DFT results

- Cu6InGe [Pmm2]: DFT-r2SCAN density ρ 9.02 g/cc, energy relative to competing phases 28 meV per atom, cohesive energy 3.69 eV per atom, D(E_F) 0.29 per eV per atom
- monoclinic Gd2HgO4 (001) surface [C2/m]: DFT-r2SCAN surface energy 0.61 J/m2